Simulation summary

Calculations on Ag on Hf's site in HfZrO4 (space group Pc) (polar orthorhombic phase, Hf and Zr in alternate (001) planes, charge +1, spin 1, about C1 symmetry, nucleus: O with 2 Hf at 2.09 to 2.13 Å, 1 O at 2.19 Å and 1 Zr at 2.20 Å, 6.3 Å from the atom with the most spin) with PBEsol on HSE06 geometries (remark: a lower, rearranged state exists) yield an isotropic ¹⁷O hyperfine coupling a of -17.6 MHz, an axial ¹⁷O hyperfine coupling b (A∥ = a + 2b) of -26.2 MHz, a quadrupole coupling eQVzz/h of ¹⁷O of -4.33 MHz and a net spin on the atom (in its Voronoi cell) of 0.338 electrons.

With DFT (LDA), we obtain for rock-salt ZnO with 2.08% Ce substitution and 2.08% compensating cation vacancies (both per cation site) (stress-free, one quasi-random Zn46CeO48 cell) (remark: not checked against measurements) a lattice constant a of 4.229 Å.

Calculations on the etch step (*O)SiCl3 + HCl(g) + H2O(g) → *OH + H2O(g) + SiCl4(g) (HCl breaking the last Si-O back bond, with H2O as the proton's relay; once the site has reacted with 2 HCl) on α-cristobalite SiO₂(101) slab terminated with Cl at an areal density of 4.9 nm⁻² (1.63 nm² cell) with HSE06-D3(BJ)//r²SCAN+rVV10 with a CCSD(T) cluster correction (remark: r2SCAN+rVV10 missed its lab check on barriers) yield an activation barrier (from the adsorbed state) of 1.81 eV, a transition-state energy (relative to the separated reactants) of 1.26 eV, a reverse barrier (from the adsorbed products) of 1.78 eV and an overall barrier (largest rise from any state to a later one, desorption included) of 1.81 eV.

Calculations on a surface Hf atom (bonded to 4 F and 4 O; 2.2 Å below the adsorbate-free surface's top heavy atom) beside intact adsorbed EtCOOH on fluorinated monoclinic HfO2(-111), with 18.3 F per nm² (coverage 0.76 per nm²) with r²SCAN ΔSCF on r²SCAN+rVV10 geometries (remark: its lab check passed, but had no case like this; the surface is metastable, as it has a lower form; a bond of the surface opens; less sure for a transition metal in a compound) yield a core-level Hf 4f7/2 binding-energy shift (relative to the substrate's own line) of 0.93 eV, an initial-state part of the Hf 4f7/2 shift (relative to the substrate's own line) of 0.60 eV and a final-state (screening) part of the Hf 4f7/2 shift (relative to the substrate's own line) of 0.33 eV.

Calculations on a Si atom (in a molecule with no bond to the surface; bonded to H and 3 N) of intact adsorbed SiH(NMe2)3 on β-Si3N4(0001) with 6.0 NH2 and 6.0 NH per nm² (coverage 0.67 per nm²) with r²SCAN ΔSCF on r²SCAN+rVV10 geometries (remark: its lab check passed, but had no case like this) yield a core-level Si 2p3/2 binding energy (from the vacuum level of the adsorbate-free surface, calibrated to one measured line) of 105.73 eV, a core-level Si 2p3/2 binding-energy shift (relative to the substrate's own line) of 1.06 eV, an initial-state part of the Si 2p3/2 shift (relative to the substrate's own line) of 0.46 eV and a final-state (screening) part of the Si 2p3/2 shift (relative to the substrate's own line) of 0.60 eV.

With DFT-r2SCAN, we obtain for an O atom (bonded to 3 Ga; 2.73 Å from the defect) at an O vacancy (charge 0; the missing O was bonded to 3 Ga; nearest metals Ga at 1.4 Å, Ga at 1.7 Å, Ga at 2.0 Å, Ga at 3.3 Å and Ga at 3.7 Å) in amorphous In-Ga-Zn oxide (In:Ga:Zn = 1:4:1) (remark: such values missed their lab check; a learned potential made the glass; includes a lasting rearrangement of the glass) a quadrupole coupling C_Q of ¹⁷O of 7.06 MHz and a field-gradient asymmetry η of 0.24.

Calculations on the Va(N)-P(N) associate in wurtzite gallium(III) nitride (space group P6₃mc) (net spin 0 μB at charge +3 and 1 μB at charge +2) with HISS (remark: one charge is never the lowest (negative U); such values missed their lab check) yield a vertical emission energy if radiative (electron capture at charge +3) of 2.14 eV, a vertical photoionization energy (electron release from charge +2) of 4.02 eV and a vertical photoionization energy (hole release from charge +3) of 1.92 eV.

Calculations on the reaction Ga(NH3)2* + 3 F* → Ga vacancy + GaF3(NH3)2(g) at a top Ga atom (originally bonded to 5 F) on a-GaF₃ (1.39 nm² cell) with RPBE//r²SCAN+rVV10 (remark: not checked against measurements; one site of one small amorphous model) yield a desorption energy of the etch product of 1.40 eV.

With r²SCAN+rVV10//rev-vdW-DF2, we obtain for solid Sm(hfac)3(C3H4N2)2 (C3H4N2 has SMILES c1cn[nH]c1) (molecular crystal, space group P21/c, 4 formula units per primitive cell) (remark: the same calculation in rev-vdW-DF2 missed its lab check on differences between like compounds) a static sublimation energy (no vibrations) of 180.3 kJ/mol and a sublimation enthalpy at 298 K (estimated as the static energy minus 2RT) of 175.4 kJ/mol.

Calculations on interstitial Cl in V2AlC (space group P63/mmc) (under 1 bar each of HCl and H2, if no compound forms) with DFT-r2SCAN (remark: not checked against measurements) yield a log10 of the solubility in Cl atoms per host atom (100 °C) of -62.9, a log10 of the solubility in Cl atoms per host atom (400 °C) of -37.5 and a log10 of the solubility in Cl atoms per host atom (800 °C) of -25.6.

With DFT-PBEsol, we obtain for diffusion of the pair of substitutional Si and a vacancy on Al sites along the Σ3 (112)[1-10] symmetric tilt grain boundary in L12 Al3Sc (remark: not checked against measurements) a migration barrier (along [1-10]) of 1.35 eV, a migration barrier (along [11-1]) of 1.58 eV, a migration barrier in the easiest direction minus the bulk's of 0.29 eV and a migration barrier in the easiest direction minus the bulk's, plus the segregation energy of -0.56 eV.

With PBE0-D3(BJ)/SMD//B3LYP-D4 with no outer waters and a literature proton hydration energy, we obtain for the acid ionization of [Fe(C₃H₄N₂)₂(H₂O)₄]³⁺ in water to H⁺ and the conjugate base [Fe(C₃H₄N₂)₂(OH)(H₂O)₃]²⁺ (ligand, in any protonation state: imidazole) (remark: the same calculation in ωB97M-V/SMD missed its lab check; the method's mean absolute error on like measurements is 4.1 log units) a pKa at 25 °C of -2.5.

With ωB97M-V/SMD//B3LYP-D4, we obtain for water-induced Si–C bond rupture in a low-κ organosilicate modeled as a SiF₃-CH₃ cluster in aqueous solution (1 further explicit water, in pure water, associative path) (remark: this method missed its lab check) a Gibbs energy barrier at 25 °C (largest rise from the reactants or any minimum reached first) of 163.8 kJ/mol and a log10 of the Eyring rate per bond in s⁻¹ (25 °C, in pure water) of -15.9.

With r²SCAN ΔSCF, we obtain for Zn on Ga's site next to a vacancy of As in zinc-blende GaAs (space group F-43m) (charge 0, atom: Zn with 3 As at 2.38 Å, part of the defect) (remark: such values missed their lab check, which had only other elements; one k-point can split like atoms by about 0.3 eV) a core-level Zn 2p binding-energy shift (relative to Zn on Ga's site at charge -1) of 0.78 eV, an initial-state part of the Zn 2p shift (relative to Zn on Ga's site at charge -1) of 0.64 eV and a final-state (screening) part of the Zn 2p shift (relative to Zn on Ga's site at charge -1) of 0.14 eV.

Calculations on palladium cluster (n = 5) on a bare TiC(100) substrate (lowest form found, unreacted with the surface) with RPBE (remark: the same calculation in r2SCAN+rVV10 missed its lab check; this method wrongly makes the bulk metal magnetic) yield an energy per atom relative to the bulk metal of 0.26 eV.

With DFT-HSE06, we obtain for interstitial F near the interface of amorphous Al2O3 on amorphous InGaZn4O7 (5.3 Å into the amorphous Al2O3 from interface 1, bonded to 2 Al at charge +1, bonded to 1 Al at charge -1) (remark: one site in one model; a metastable level; the glass itself may hold the carrier; includes a wider rearrangement of the stack; its depth differs with its charge; this method missed its lab check; includes rebonding) a vertical level above valence band of amorphous InGaZn4O7 (charge 0 to -1) of 2.74 eV, a relaxation energy after the vertical transition (charge 0 to -1) of 1.80 eV and a mass-weighted displacement ΔQ between the charge states (0/-1) of 20.9 amu^½ Å.

With harmonic transition-state theory on r²SCAN+rVV10//rev-vdW-DF2, we obtain for the reaction Ir(CH2CHCH2)3* + O* → Ir(CH2CHCH2)2(CH2CHCH)* + OH* on Ir(111) precovered with 5.0 O per nm² (1.61 nm² cell) (remark: the same calculation in rev-vdW-DF2 missed its lab check on clean surfaces' barriers; the barrier may be too high, as the path starts above the reactants' lowest state; may be too fast, as any rise to the separated fragments isn't counted) a log10 of the forward rate constant in s⁻¹ (200 °C, per site at unit coverages) of -0.2, a log10 of the forward rate constant in s⁻¹ (300 °C, per site at unit coverages) of 2.1 and a log10 of the forward rate constant in s⁻¹ (400 °C, per site at unit coverages) of 3.7.

With DD-r²SCAN, we obtain for Te(O) in c-indium sesquioxide (net spin 0 μB at charge +4 and 1 μB at charge +3) (remark: it has rearranged away from the named sites; one charge is never the lowest (negative U); the host also self-traps holes; such values missed their lab check) an emission width at 0 K (hole capture at charge +3) of 0.44 eV.

With RPBE//rev-vdW-DF2, we obtain for AlH2(Me-amd) adsorbed on Al-terminated RuAl(100) (Me-amd: N,N'-dimethylacetamidinate) (remark: the same calculation in rev-vdW-DF2 missed its lab check on binding energies) a harmonic free energy of adsorption at 10 Pa (200 °C) of 0.25 eV.

Calculations on an interstitial H defect in the near-interface region of an amorphous HfO₂/monolayer MoS₂ stack (0.5 Å into the amorphous HfO2 from interface 2, bonded to 1 O at charge +1, bonded to 1 Hf at charge -1) with HSE06+D3(BJ) (remark: one site in one model; one charge is only metastable; this method missed its lab check) yield a transition level above valence band of monolayer MoS2 (+1/-1) of 3.13 eV, a transition level below conduction band of monolayer MoS2 (+1/-1) of -1.01 eV, a transition level above valence band of amorphous HfO2 (+1/-1) of 4.04 eV and a transition level below conduction band of amorphous HfO2 (+1/-1) of 1.51 eV.

Calculations on dissolved Ga in titanium disilicide (TiSi₂) (space group Cmcm) (rich limits set by the pure elements or spontaneous vacancies, ignoring other compounds) with optB86b-vdW on r²SCAN geometries (remark: the same calculation in r2SCAN missed its lab check) yield an equilibrium activation energy of diffusion by Si vacancies, from its most stable site (Ti-rich) of 0.72 eV and an equilibrium activation energy of diffusion by Si vacancies, from its most stable site (Si-rich) of 1.57 eV.

With DFT-PBEsol, we obtain for monoclinic HfO₂, space group P21/c, doped with gadolinium (6.25% of cation sites) and containing 1.56% compensating oxygen vacancies (clamped to the polar phase's (001) plane at +2% biaxial strain, in its own lowest orientation, one quasi-random Hf30Gd2O63 cell) (remark: not checked against measurements) an energy relative to the polar Pca21 film of -78.8 meV per formula unit.

With collision-limit rate theory on CCSD(T)//ωB97X-D3(BJ), we obtain for the gas-phase conversion of Pt(NH₂)Cl(CO)₂ to Pt(NH₂)₂(CO)₂ via protonolysis by NH₃ with release of HCl (remark: the same calculation in ωB97M-V missed its lab check on rates; no saddle was found, and the real rate may be far lower) a log10 of an upper bound on the rate constant in cm³ molecule⁻¹ s⁻¹ (100 °C, high-pressure limit) of -22.0, a log10 of an upper bound on the rate constant in cm³ molecule⁻¹ s⁻¹ (200 °C, high-pressure limit) of -19.3, a log10 of an upper bound on the rate constant in cm³ molecule⁻¹ s⁻¹ (300 °C, high-pressure limit) of -17.6 and a log10 of an upper bound on the rate constant in cm³ molecule⁻¹ s⁻¹ (400 °C, high-pressure limit) of -16.4.

Calculations on a Zn atom (bonded to 4 O; 2.77 Å from the defect) at an O vacancy (charge 0; the missing O was bonded to 1 Ga and 2 Zn; nearest metals Zn at 1.6 Å, Zn at 1.6 Å, Ga at 2.4 Å, Zn at 2.7 Å and Zn at 2.8 Å) in a-GaZnO (Ga:Zn = 1:5) with DFT-r2SCAN (remark: not checked against measurements; a learned potential made the glass; with the core hole its sign may differ) yield an initial-state Zn 1s binding-energy shift (relative to its element's mean in the defect-free film) of 0.03 eV and an initial-state Zn 1s binding-energy shift (relative to the same atom without the defect) of 0.12 eV.